Task: estimate the DFT-r2SCAN result for antipolar orthorhombic Pbca HfO<sub>2</sub> (coherent with the (111) plane of the polar phase at +1% biaxial strain, in its own most stable orientation) (remark: not checked against measurements).
Answer: smallest pseudocubic lattice constant 5.037 Å, intermediate axis length of the pseudocubic unit cell 5.081 Å and largest of the three pseudocubic cell lengths 5.257 Å

Q: What does DFT-PBEsol give for non-polar orthorhombic (Pbcn) Hf0.5Zr0.5O2 with S on 3.12% of the anion sites (no applied stress, one SQS realization with cell contents Hf<sub>16</sub>Zr<sub>16</sub>O<sub>62</sub>S<sub>2</sub>) (remark: not checked against measurements)?
A: The smallest pseudocubic lattice constant is 4.990 Å, the intermediate axis length of the pseudocubic unit cell is 5.219 Å and the largest of the three pseudocubic cell lengths is 5.700 Å.

Q: What does DFT-r2SCAN give for antipolar o-HfO<sub>2</sub> (Pbca) with Sn substituted at 37.5% of the cation sites (no applied stress, one SQS realization with cell contents Hf<sub>20</sub>Sn<sub>12</sub>O<sub>64</sub>) (remark: not checked against measurements)?
A: The smallest pseudocubic lattice constant is 5.005 Å, the intermediate axis length of the pseudocubic unit cell is 5.065 Å and the largest of the three pseudocubic cell lengths is 5.213 Å.

Task: estimate the DFT (LDA) result for tetragonal HfO<sub>2</sub> in P42/nmc with Y at 6.25% and Sc at 6.25% of the cation sites and O vacancies at 3.12% of the O sites for charge neutrality (no applied stress, one SQS realization with cell contents Hf<sub>28</sub>Y<sub>2</sub>Sc<sub>2</sub>O<sub>62</sub>) (remark: not checked against measurements; the tetragonal cell is distorted, and is tetragonal only on average).
Answer: smallest pseudocubic lattice constant 5.043 Å, intermediate axis length of the pseudocubic unit cell 5.047 Å and largest of the three pseudocubic cell lengths 5.067 Å

Task: estimate the DFT-PBEsol result for Nd-doped m-Hf<sub>0.5</sub>Zr<sub>0.5</sub>O<sub>2</sub> (P21/c), 12.5 cat% Nd, with 3.12% compensating O vacancies (no applied stress, one SQS realization with cell contents Hf<sub>14</sub>Zr<sub>14</sub>Nd<sub>4</sub>O<sub>62</sub>) (remark: not checked against measurements).
Answer: smallest pseudocubic lattice constant 5.178 Å, intermediate axis length of the pseudocubic unit cell 5.236 Å and largest of the three pseudocubic cell lengths 5.325 Å

Task: estimate the DFT-r2SCAN result for antipolar orthorhombic (Pbca) Hf0.5Zr0.5O2 with Ti on 12.5% of the cation sites (stress-free, one quasi-random Hf14Zr14Ti4O64 cell) (remark: not checked against measurements).
Answer: smallest pseudocubic lattice constant 4.985 Å, intermediate axis length of the pseudocubic unit cell 5.050 Å and largest of the three pseudocubic cell lengths 5.214 Å

Task: estimate the r2SCAN+rVV10 result for antipolar o-ZrO<sub>2</sub> (Pbca) with Si substituted at 6.25% of the cation sites (epitaxially strained to the (001) plane of the polar phase at -2% biaxial strain, in its own lowest-energy orientation, single Zr<sub>30</sub>Si<sub>2</sub>O<sub>64</sub> SQS) (remark: not checked against measurements).
Answer: smallest pseudocubic lattice constant 4.948 Å, intermediate axis length of the pseudocubic unit cell 5.113 Å and largest of the three pseudocubic cell lengths 5.200 Å

Q: What does DFT-PBEsol give for Ca-doped, O-deficient tetragonal HfO<sub>2</sub> (P42/nmc) with Ca on 6.25% of cation sites and compensating vacancies on 3.12% of O sites (epitaxially strained to the (001) plane of the polar phase at -2% biaxial strain, in its own lowest-energy orientation, single Hf<sub>30</sub>Ca<sub>2</sub>O<sub>62</sub> SQS) (remark: not checked against measurements; the tetragonal cell is distorted, and is tetragonal only on average)?
A: The smallest pseudocubic lattice constant is 4.921 Å, the intermediate axis length of the pseudocubic unit cell is 5.133 Å and the largest of the three pseudocubic cell lengths is 5.143 Å.

Q: What does DFT-PBEsol give for monoclinic (P21/c) ZrO2 with Ce on 12.5% of the cation sites, with the dopants filling adjacent cation planes in turn, normal to the polar phase's a axis (stress-free, Zr28Ce4O64 cell)?
A: The smallest pseudocubic lattice constant is 5.186 Å, the intermediate axis length of the pseudocubic unit cell is 5.245 Å and the largest of the three pseudocubic cell lengths is 5.334 Å.

Q: What does DFT-HSE06 give for Sb-doped, O-deficient tetragonal HfO<sub>2</sub> (P42/nmc) with Sb on 18.8% of cation sites and compensating vacancies on 4.69% of O sites (no applied stress, one SQS realization with cell contents Hf<sub>26</sub>Sb<sub>6</sub>O<sub>61</sub>) (remark: not checked against measurements; the tetragonal cell is distorted, and is tetragonal only on average)?
A: The smallest pseudocubic lattice constant is 5.131 Å, the intermediate axis length of the pseudocubic unit cell is 5.135 Å and the largest of the three pseudocubic cell lengths is 5.227 Å.

Task: estimate the DFT-HSE06 result for C-doped m-ZrO<sub>2</sub> (P21/c), 6.25 cat% C (no applied stress, one SQS realization with cell contents Zr<sub>30</sub>C<sub>2</sub>O<sub>64</sub>) (remark: not checked against measurements).
Answer: smallest pseudocubic lattice constant 5.170 Å, intermediate axis length of the pseudocubic unit cell 5.176 Å and largest of the three pseudocubic cell lengths 5.328 Å

Task: estimate the r2SCAN+rVV10 result for polar orthorhombic ZrO<sub>2</sub> with Ge substituting for 6.25% of the cations (epitaxially strained to the (001) plane of the polar phase at -1% biaxial strain, in its own lowest-energy orientation, single Zr<sub>30</sub>Ge<sub>2</sub>O<sub>64</sub> SQS) (remark: not checked against measurements).
Answer: smallest pseudocubic lattice constant 4.992 Å, intermediate axis length of the pseudocubic unit cell 5.100 Å and largest of the three pseudocubic cell lengths 5.243 Å

Q: What does DFT-r2SCAN give for Mg-doped m-Hf<sub>0.5</sub>Zr<sub>0.5</sub>O<sub>2</sub> (P21/c), 3.12 cat% Mg, with 1.56% compensating O vacancies (epitaxially strained to the (111) plane of the polar phase at -1% biaxial strain, in its own lowest-energy orientation, single Zr<sub>16</sub>Hf<sub>15</sub>MgO<sub>63</sub> SQS) (remark: not checked against measurements; the monoclinic phase is strongly distorted)?
A: The smallest pseudocubic lattice constant is 5.069 Å, the intermediate axis length of the pseudocubic unit cell is 5.178 Å and the largest of the three pseudocubic cell lengths is 5.383 Å.

Q: What does DFT (LDA) give for the antipolar Pbca phase of Hf<sub>0.5</sub>Zr<sub>0.5</sub>O<sub>2</sub> with 12.5% of the cations replaced by Al, another 6.25% by Ti and 3.12% of the O atoms removed for charge compensation (no applied stress, one SQS realization with cell contents Hf<sub>13</sub>Zr<sub>13</sub>Al<sub>4</sub>Ti<sub>2</sub>O<sub>62</sub>) (remark: not checked against measurements)?
A: The smallest pseudocubic lattice constant is 4.967 Å, the intermediate axis length of the pseudocubic unit cell is 4.976 Å and the largest of the three pseudocubic cell lengths is 5.087 Å.

Task: estimate the DFT (LDA) result for monoclinic (P21/c) HfO2 with La on 6.25% of the cation sites, compensating vacancies on 1.56% of the O sites and uncompensated vacancies on 3.12% of the O sites (stress-free, one quasi-random Hf30La2O61 cell) (remark: not checked against measurements).
Answer: smallest pseudocubic lattice constant 5.050 Å, intermediate axis length of the pseudocubic unit cell 5.170 Å and largest of the three pseudocubic cell lengths 5.204 Å

Task: estimate the DFT-PBEsol result for Sc-doped m-Hf<sub>0.5</sub>Zr<sub>0.5</sub>O<sub>2</sub> (P21/c), 6.25 cat% Sc, with 1.56% compensating O vacancies (epitaxially strained to the (001) plane of the polar phase at -1% biaxial strain, in its own lowest-energy orientation, single Hf<sub>15</sub>Zr<sub>15</sub>Sc<sub>2</sub>O<sub>63</sub> SQS) (remark: not checked against measurements).
Answer: smallest pseudocubic lattice constant 4.984 Å, intermediate axis length of the pseudocubic unit cell 5.181 Å and largest of the three pseudocubic cell lengths 5.319 Å